Task: estimate the ωB97M-V//ωB97X-D3(BJ) result for gaseous RuH2Cl2 (name: dichlorodihydridoruthenium).
Answer: Ru-centred 4d character of the orbital holding the additional electron in the structurally relaxed anion 79 %, Cl-centred 3p character of the orbital holding the additional electron in the structurally relaxed anion 20 % and RMS radius of the excess-electron orbital in the relaxed anion 1.5 Å

Task: estimate the CCSD(T)//PBE0-D3(BJ) result for the gas-phase reaction TiCl4 + H2 → TiHCl3 + HCl (remark: not checked against measurements).
Answer: ΔH^‡ at 298 K for one step, referenced to isolated reactants 173.2 kJ/mol

Task: estimate the r2SCAN+rVV10 result for wurtzite AlN with Ga on 66.7% of the cation sites (stress-free, one quasi-random Ga32Al16N48 cell).
Answer: open-circuit longitudinal sound velocity along the c axis 8.90 km/s

Q: What does r2SCAN-D4//ωB97X-D3(BJ) give for the gas-phase DEA reaction TeCl$_{4}$ + e⁻ → TeCl$_{3}$ + Cl⁻ (remark: not checked against measurements)?
A: The thermochemical threshold at 0 K is -1.09 eV.

Q: What does r2SCAN-D4/SMD//B3LYP-D4 give for hydrolysis of the Ga–N bond in the GaN cluster model Ga(OH)$_{2}$(H$_{2}$O)-NHGa(OH)$_{2}$(H$_{2}$O) by H2O in aqueous solution (3 extra explicit H2O, pure water, hydrolysis reaction) (remark: this method missed its lab check; includes the metal's uptake of water; the metal may hold too few waters; forms with a further bridge, which can be much lower, were left out)?
A: The reactant-complex free energy at 25 °C, referenced to the free reactants is -17.4 kJ/mol, the transition-state Gibbs energy with respect to the separated reactants (Ga–N scission, 25 °C) is 42.3 kJ/mol and the Gibbs free energy change from the separated reactants to the product complex at 25 °C is -35.6 kJ/mol.

Task: estimate the r²SCAN result for amorphous In-Ga-Zn-O (In:Ga:Zn = 5:1:6) (remark: a learned potential made the glass; not checked against measurements).
Answer: average electron effective mass 0.204 m0

Q: What does PBE0-D3(BJ)//ωB97X-D3(BJ) give for the gas-phase dissociative electron attachment e⁻ + ZnMe(tBu) → ZnMe⁻ + tBu (remark: not checked against measurements)?
A: The thermochemical threshold at 0 K is 1.61 eV.

Q: What does LAK + defect scattering theory give for Mg at the Al position (MgAl) in Al1 Cu1 in C2/m (crystallographic position 2d, occupied by Al in the ideal crystal, for the cell choice having β = 125°) (remark: not checked against measurements)?
A: The direction-averaged residual resistivity per atomic percent in the dilute limit is 2.03 μΩ cm per at.%.